Q: What does PBEsol ΔSCF on r2SCAN+rVV10 geometries give for an N atom (in a molecule with no bond to the surface; bonded to 2 C and Sn; accepting an H bond from O) of intact adsorbed Sn(NMe2)4 on non-crystalline SiO₂ carrying 4.1 OH per nm² of surface (coverage = 0.69/nm2) (remark: its lab check passed, but had no case like this; one small patch, and a learned potential made the glass; the surface is metastable, as it has a lower form; at best metastable, as a reacted form is lower)?
A: The N 1s XPS binding energy referred to the vacuum level of the surface before adsorption and calibrated to a single measured peak is 404.84 eV.

Q: What does LDA give for the tetragonal (P42/nmc) phase of ZrO₂ doped with Dy on 18.8% of cation sites, with 4.69% of the O sites vacant for charge compensation (no applied stress, one SQS realization with cell contents Zr₂₆Dy₆O₆₁) (remark: not checked against measurements; nearer to cubic than to tetragonal)?
A: The shortest pseudocubic lattice parameter is 5.085 angstrom, the length of the middle pseudocubic axis is 5.089 angstrom and the longest pseudocubic axis is 5.090 angstrom.

Task: estimate the LAK on r2SCAN geometries result for an In atom (bonded to 5 O at 2.03 to 2.26 Å) in amorphous oxide of In and Zn in the atomic ratio 1:3 (pristine structure from quench run 3) (remark: such values missed their lab check, which had only other elements; a learned potential made the glass).
Answer: QCC C_Q for In-115 -285 MHz

Q: What does harmonic transition-state theory on r2SCAN+rVV10//rev-vdW-DF2 give for scission of chemisorbed SiH into H and Si adatoms on Si-terminated Mo₃Si(110) (remark: the same calculation in rev-vdW-DF2 missed its lab check on barriers)?
A: The 200 °C forward rate constant, log10(k/s⁻¹) is 9.2, the 300 °C forward rate constant, log10(k/s⁻¹) is 9.9, the 400 °C forward rate constant, log10(k/s⁻¹) is 10.3 and the log10 of the reverse rate constant in s⁻¹ at 300 °C, per site at unit coverages is 10.2.

Task: estimate the HSE06 on HSE06+D3(BJ) geometries result for an O atom (bonded to 3 Hf at 2.05 to 2.29 Å; 6.3 Å into the amorphous HfO2 from the interface) in a stack of 1L WS₂ covered by amorphous HfO₂ (remark: one small model of the interface).
Answer: ground-state IAO charge of O -0.80 e

Task: estimate the LDA result for wurtzite Ga0.75Sc0.25N with compensating vacancies on 4.17% of the cation sites and compensating vacancies on 4.17% of the N sites (stress-free, one quasi-random Ga34Sc12N46 cell, single domain) (remark: not checked against measurements).
Answer: 33 component of the piezoelectric stress tensor e 0.84 C m⁻², 31 component of the piezoelectric stress tensor e -0.95 C m⁻², 15 component of the piezoelectric stress tensor e -0.56 C m⁻² and e31,f -1.26 C m⁻²

Q: What does transition-state theory on ωB97M-V//r2SCAN+rVV10 give for the reaction N-H* + Mo(NtBu)2(NMe2)2 → N-Mo(NtBu)2(NMe2)* + HNMe2 (Mo(NtBu)2(NMe2)2 = bis(tert-butylimido)bis(dimethylamido)molybdenum) at a full inhibitor layer of acetic acid (bound by AcOH + NH2* → C2H3O2* + NH3; 4.3 per nm²) on amorphous Si₃N₄, surface groups: 4.3 NH₂/nm² + 4.3 NH/nm² (1.16 nm² supercell, gas pressure 10 Pa) (remark: not checked against measurements; an unconfirmed saddle; crowded by its periodic images; its edge-sharing tetrahedra may be unusually reactive; one patch of a glass that a learned potential made; the slab has a lower form; with estimated vibrations)?
A: The Arrhenius activation energy of the surface reaction starting from the adsorbed state at 250 °C is 1.99 eV and the log10[k(250 °C)/s⁻¹] for the adsorbed precursor state reacting is -8.5.

Task: estimate the rev-vdW-DF2//r2SCAN+rVV10 result for the etch step *Hf + *OH + HF(g) → *Hf-F + H2O(g) (HF turning OH into H2O; once the site has reacted with 1 HF) on bare m-HfO₂(001) surface (1.06 nm² slab cell) (remark: not checked against measurements; the surface is metastable, as it has a lower form).
Answer: binding energy of the reactant on the surface before reaction (negative if bound) -0.68 eV, reaction energy from the separated reactants to the separated products 1.01 eV, E_rxn at the best site found, isolated reactants to isolated products -0.09 eV and energy of the adsorbed product state with respect to the separated reactants -0.69 eV

Task: estimate the r2SCAN with semicore states result for an O atom (bonded to 2 In and 1 Ga at 1.93 to 2.10 Å) in amorphous In-Ga oxide (In:Ga = 3:1) (defect-free, quenched sample 2) (remark: such values missed their lab check; a learned potential made the glass).
Answer: ¹⁷O QCC (C_Q) 2.80 MHz

Task: estimate the r2SCAN result for an O atom (bonded to 2 In and 1 Ga; 2.39 Å from the defect) at an O vacancy holding one H (charge -1; as H on metal; the missing O was bonded to 2 Ga and 1 Zn; nearest metals Zn at 1.6 Å, Ga at 1.8 Å, Ga at 1.9 Å, Zn at 3.2 Å and In at 3.3 Å) in amorphous-phase InGaZnO₄ (remark: not checked against measurements; a learned potential made the glass; it may ionize in a larger cell; metals trap two of the electrons, and in HSE06 such forms are almost never as stable as charge +1; without the cell's charged background, about 0.2 eV higher per unit of positive charge; with the core hole its sign may differ).
Answer: O 1s binding energy shift without final-state effects, relative to the O average in the defect-free film 0.28 eV and initial-state O 1s core-level binding energy shift relative to the same atom in the defect-free structure 0.11 eV

Task: estimate the r2SCAN-D4//ωB97X-D3(BJ) result for the gas-phase dissociative ionization e⁻ + ZnMe(Me-amd) → Zn(Me-amd) + CH3⁺ + 2 e⁻ (Me-amd: N,N'-dimethylacetamidinato) (remark: not checked against measurements).
Answer: thermochemical threshold at 0 K 13.07 eV

Task: estimate the ωB97X-D3(BJ) result for gaseous AlH3(SMe2)⁻ (doublet, in loosely held pieces, anion of: (dimethyl sulfide)trihydridoaluminium).
Answer: ZPE correction 2.439 eV

Task: estimate the HSE06 on r2SCAN geometries result for an In atom (bonded to 6 O; 2.58 Å from the defect) at interstitial H (charge -1; as a hydroxyl; nearest metals In at 2.6 Å, In at 2.7 Å, In at 2.8 Å, In at 2.9 Å and In at 2.9 Å) in amorphous oxide of In and Zn in the atomic ratio 5:1 (remark: such values missed their lab check, which had only other elements; a learned potential made the glass; it may ionize in a larger cell; metals trap two of the electrons, and in HSE06 such forms are almost never as stable as charge +1; includes a lasting rearrangement of the glass).
Answer: QCC C_Q for In-115 -168 MHz

Task: estimate the PBEsol on HSE06 geometries result for Hᵢ in AlN (charge 0, spin 1/2, about C3v symmetry, nucleus: Al with 4 N at 1.89 to 1.92 Å and 1 H at 1.97 Å, 1.97 Å from the atom with the most spin, mean of 3 alike) (remark: this charge is never the stable one).
Answer: e²qQ/h of ²⁷Al 2.61 MHz and Voronoi atomic spin population ρ 0.009 electrons

Q: What does r2SCAN on r2SCAN+rVV10 geometries give for an F atom (bonded to 3 Mo of the surface; one of 2 alike) of reacted F2 (split into 2 × F (on Mo)) on half-monolayer (2×1) phase of O in triply coordinated sites on Mo(110) (coverage = 0.89/nm2) (remark: other products may be lower)?
A: The ground-state Bader charge of F is -0.71 e, the Bader charge on core-ionised F, counting the hole's positive charge is -0.06 e and the increase in the adsorbate's Bader electron population with the core hole (an overestimate of the charge transfer) is 0.35.

Q: What does r2SCAN+rVV10//rev-vdW-DF2 give for the reaction cyclo[CH2CH2CH2CHCH2CH2CHCH]* → cod* + H* on Si-terminated PtSi(011) (axes b < a < c) (cod: 1,5-cyclooctadiene) (remark: the same calculation in rev-vdW-DF2 missed its lab check)?
A: The E_TS − E_IS, with the adsorbed reactant as initial state is 1.95 eV.

Task: estimate the transition-state theory on rev-vdW-DF2//r2SCAN+rVV10 result for (cyclopentadienyl)tris(dimethylamido)hafnium adsorbed on a full inhibitor layer of CF3COOH (bound by CF3COOH → C2OF3* + O* + ½ H2; 3.4 per nm²), less one molecule per cell, on bare (110) face of tungsten (1.48 nm² supercell, gas pressure 10 Pa) (remark: not checked against measurements; with estimated vibrations).
Answer: log10 of the equilibrium site occupancy (fraction of sites) by the intact molecule at 250 °C, neglecting reactions -7.4

Task: estimate the r2SCAN+rVV10 result for TiO₂:Ca (α-PbO₂ structure, 1 Ca_Ti and 1 V_O in the 16-f.u. cell) (minimum-energy configuration among those examined, symmetry P1, at zero applied stress) (remark: not checked against measurements; the α-PbO2-type cell is partly reconstructed; the α-PbO2-type cell's phonons weren't tested).
Answer: average distance from Ti to its bonded neighbors 1.932 angstrom, effective coordination number of Ti 5.4, average distance from Ca to its bonded neighbors 2.278 angstrom and effective coordination number of Ca 5.2

Task: estimate the harmonic transition-state theory on rev-vdW-DF2 result for the reaction AlH(CH₃)₂* + RhCl₃* → AlH(CH₃)₂Cl* + RhCl₂* on the Al/Rh-terminated RhAl(110) surface (remark: this method missed its lab check on barriers; a bond is so stretched that an adsorbate may be little more than its pieces; the saddle is only one stage's, and another may be higher; DFT didn't follow the whole path).
Answer: base-10 logarithm of the per-site forward rate constant in s⁻¹ at 200 °C and unit coverages 10.5, base-10 logarithm of the per-site forward rate constant in s⁻¹ at 300 °C and unit coverages 10.7, base-10 logarithm of the per-site forward rate constant in s⁻¹ at 400 °C and unit coverages 10.9 and log10 of the reverse rate constant in s⁻¹ at 300 °C, per site at unit coverages 3.6

Task: estimate the ωB97X-D3(BJ) result for gaseous SiFCl⁺ (doublet, cation of: chlorofluorosilylene).
Answer: Si–F interatomic distance 1.546 angstrom, Si–Cl interatomic distance 1.951 angstrom and angle Cl-Si-F 121 degrees

Task: estimate the optB88-vdW//r2SCAN+rVV10 result for HfCl4 adsorbed on a full inhibitor layer of butanethiol (bound by BuSH → C4H9S* + ½ H2; 5.6 per nm²), less one molecule per cell, on clean (100)-oriented TiN surface (in-plane cell area 1.78 nm²) (remark: not checked against measurements; the reference layer relaxed to a lower form).
Answer: E_ads of the molecule (negative = bound) -0.44 eV

Task: estimate the r2SCAN+rVV10 result for Ti(NMe2)4 adsorbed on bare Ti(0001) (undissociated, 0.84 molecules/nm²) (remark: the slab's magnetism is unchecked; the slab's magnetism is probably much exaggerated; at best metastable, as a reacted form is lower in r2SCAN+rVV10).
Answer: surface deformation energy 0.79 eV, deformation energy of the adsorbate 1.88 eV, interaction energy (E_int) of the distorted fragments, adsorbate and surface -5.22 eV and non-local dispersion part of the adsorption energy -0.99 eV

Task: estimate the ωB97M-V/SMD//B3LYP-D4 with no outer waters result for [Ba(C₂H₆O₇P₂)(H₂O)₆] dissolved in water (distorted capped square antiprismatic, singlet, ligand bound by 1 alcohol OH and 2 phosphoryl O, protonated at coordinated alcohol O and phosphoryl O ×2; ligand, in any protonation state: 1-hydroxyethane-1,1-diphosphonate).
Answer: lowest Wiberg bond order from Ba to the ligand's phosphoryl O 0.04, highest Wiberg bond order from Ba to the ligand's phosphoryl O 0.05, Wiberg bond order from Ba to the ligand's alcohol OH 0.03, lowest Ba–OH2 Wiberg bond index 0.03 and largest Wiberg index between barium and any aqua ligand 0.04

Q: What does HSE06-D3(BJ)//r2SCAN+rVV10 give for the ligand transfer F* + SiCl(CH3)3 → Cl* + SiF(CH3)3, which hands Cl to a top Hf atom (originally bonded to 6 F) on HfF₄(100) (1.52 nm² slab cell) (remark: r2SCAN+rVV10 missed its lab check on barriers)?
A: The E_a from the adsorbed state is 1.00 eV, the ΔE_TS (relative to the separated reactants) is -0.07 eV, the reverse activation barrier relative to the adsorbed products is 0.98 eV and the E_a,overall (largest rise from any state to a later one, incl. desorption) is 1.00 eV.

Task: estimate the r2SCAN result for F(O) in wurtzite BeO (charge-state-specific ground-state geometry) (remark: not checked against measurements).
Answer: minimum eigenvalue of the elastic dipole tensor P(q = -1), electron chemical potential at the VBM (positive for a defect that expands the host) 8.5 eV, second-largest principal value of the elastic dipole tensor P_ij at q = -1 with the Fermi level at the valence band edge (positive sign for expansion) 9.2 eV and largest eigenvalue of the defect force-dipole tensor at charge -1, with the Fermi level at the valence band edge (positive when the defect expands the lattice) 20.2 eV

Task: estimate the B3LYP-D4/C-PCM with no outer waters result for [NbO(HPO₄)(OH)₂(H₂O)]- in aqueous media (distorted octahedral, singlet, ligand bound by 2 phosphoryl O, protonated at phosphoryl O; ligand, in any protonation state: phosphate).
Answer: bond length from Nb to the ligand's phosphoryl O 2.146 Å, Nb–oxo bond length 1.735 angstrom, Nb–OH bond length 1.947 angstrom and Nb–OH₂ distance 2.537 angstrom

Q: What does PBEsol + Landauer transport give for Zn substituting for Al at the Σ3 (112)[11̄0] symmetric tilt grain boundary in CsCl-type RuAl (1.15 solutes per nm² of boundary) (remark: the same calculation in r2SCAN missed its lab check on pure metals' clean boundaries; may not be converged)?
A: The Δγ_GB (specific resistance change from the clean GB) is 0.018 fΩ m², the resistance-area product is 0.640 fΩ m², the average electron reflection coefficient is 46.6 % and the Landauer conductance per unit area is 0.7285 ×10¹⁵ S/m².

Task: estimate the ωB97M(2)//PBE0-D3(BJ) result for the gas-phase reaction [AlH2F]2 → 2 AlH2F (remark: not checked against measurements).
Answer: ΔH_298K of dissociation 178.0 kJ/mol

Task: estimate the RPBE//rev-vdW-DF2 result for the reaction Ti(CH3)2* → Ti(CH2)(CH3)* + H* on Si-terminated C54-TiSi2(111).
Answer: E_TS − E_IS, with the adsorbed reactant as initial state 1.29 eV

Q: What does rev-vdW-DF2//r2SCAN+rVV10 give for HCl on the clean diamond(100)-(2×1) surface with symmetric dimers (coverage 0.99 per nm², reacted: split into Cl (on C) and H (on C), 1 Cl-H bond opened) (remark: the same calculation in r2SCAN+rVV10 missed its lab check; other products may be lower)?
A: The adsorption energy of the reacted state relative to the gas-phase molecule (negative if exothermic) is -2.28 eV.

Q: What does r2SCAN give for Si at the Σ5 symmetric tilt grain boundary on the (310) plane with [001] tilt axis in fcc Rh (one impurity atom per 0.91 nm²) (remark: not checked against measurements)?
A: The ΔE_seg,FS from substitutional bulk Rh, minimum-energy site on either fracture surface, negative if bound is -1.13 eV.

Q: What does PBEsol on HSE06 geometries give for As(O) in ZnO (charge +1, spin 1, about C1 symmetry, nucleus: O with 4 Zn at 1.92 to 1.99 Å, 3.34 Å from the atom with the most spin)?
A: The a_iso(¹⁷O) is -8.08 MHz, the anisotropic ¹⁷O hyperfine coupling constant b (A∥ = a + 2b) is -5.38 MHz, the quadrupolar coupling constant χ of oxygen-17 is -0.81 MHz and the Voronoi atomic spin population ρ is 0.066 electrons.